Computed values

amorphous HfO2 with 6.7 F per nm², reaction Ru(EtCp)2 → Ru(EtCp)* + EtCp* (Ru(EtCp)2 = bis(ethylcyclopentadienyl)ruthenium) at a full inhibitor layer of aniline (bound by aniline → aniline*; 3.3 per nm²), 1.19 nm² cell, gas at 10 Pa by transition-state theory on r²SCAN+rVV10 (remark: not checked against measurements; from a constrained structure, not a true saddle; one patch of a glass that a learned potential made; the final products' energy is unknown; the slab has a lower form; with estimated vibrations) => log10 of the net rate per site in s⁻¹, ignoring competing reactions (150 °C) -46.8, log10 of the net rate per site in s⁻¹, ignoring competing reactions (250 °C) -38.1, log10 of the net rate per site in s⁻¹, ignoring competing reactions (350 °C) -32.1